Calculated properties

1. ZrAgSn [I4mm]: DFT (LDA) near-Fermi-level density of states (DOS, window half-width ≈ 0.2 eV) 0.610 states/eV per atom, mean Fermi velocity ⟨v<sub>F</sub>⟩ 4.444 10⁵ m/s